DFT results

With r2SCAN, we obtain for orthorhombic MnCuLiO4 [Imma, #74] a paramagnetic Curie temperature θ_p of -141 K.
With r2SCAN with HSE06 band edges, we obtain for Cl replacing O in cubic perovskite SnBaO3 (Δμ at the growth limit of lowest defect ΔH_f) (remark: further charges may be stable) a formation energy with the Fermi level at midgap of 1.43 eV.
With r2SCAN, we obtain for the 193Ir Mössbauer parameters of hexagonal Ir3TiB4 [P63/m, #176] a Mössbauer quadrupole splitting of iridium of 1.96 mm/s, an electric field gradient V_zz at Ir of 11.1 ×10²¹ V/m² and an EFG asymmetry (Ir) of 0.97.
Calculations on tetragonal Al2IrTa [P4/mmm, #123] with r2SCAN yield an electric field gradient V_zz at Ir of 13.6 ×10²¹ V/m² and an EFG asymmetry (Ir) of 0.00.